{"compound": "intermetallic HfZr3Ir2Ga6", "space_group": "R3m, No. 160", "method": "PET-OMat-S (machine-learned potential)", "bulk modulus [GPa]": 140}